Calculated properties

HfSSe, 2D sheet, +1.6% uniaxial strain along the shortest lattice vector by PBE -> strain-induced change in total energy 2.338 meV per atom, uniaxial stress (tension positive) 1.185 N/m
B1 TiC, biaxially strained by +1% in the (111) plane by GFN1-xTB (tight binding) -> strain-induced change in total energy 3.017 meV per atom, mean in-plane stress σ_∥ (positive = tensile) 4.798 GPa
In3GaP4 in P-4m2, biaxially strained by -0.8% in the (001) plane by PBE -> strain-induced change in total energy 0.972 meV per atom, mean in-plane stress σ_∥ (positive = tensile) -0.763 GPa
SiO2 in Ima2, biaxially strained by -1.2% in the (001) plane by non-SCC DFTB (tight binding) -> strain-induced change in total energy 2.003 meV per atom, mean in-plane stress σ_∥ (positive = tensile) -1.597 GPa
Ge3SiO8 in C2/m, ε_[001] = -1%, uniaxial by rigid-ion Morse (force field) -> strain-induced change in total energy 0.993 meV per atom, σ (uniaxial, tension positive) -3.495 GPa
HfTiO4 in I-4m2, +2% strain along [001], no Poisson relaxation by PBEsol -> strain-induced change in total energy 3.018 meV per atom, σ (uniaxial, tension positive) 4.253 GPa
rock-salt InSb, ε_[111] = +0.5%, uniaxial by PET-MAD-S 1.6 (machine-learned potential) -> strain-induced change in total energy 0.091 meV per atom, σ (uniaxial, tension positive) 0.217 GPa
WC-type NbN in P-6m2, biaxially strained by -4.5% in the (0001) plane by PET-MAD-S 1.6 (machine-learned potential) -> strain-induced change in total energy 83.50 meV per atom, mean in-plane stress σ_∥ (positive = tensile) -28.94 GPa